Computed values

| formula | case | theory | lowest Ce–H2O bond order (Wiberg) | maximum Ce–OH₂ Wiberg bond index |
|---|---|---|---|---|
| [Ce(H2O)8]3+ in water | square antiprismatic, doublet | ωB97M-V/SMD//B3LYP-D4 with no outer waters | 0.30 | 0.32 |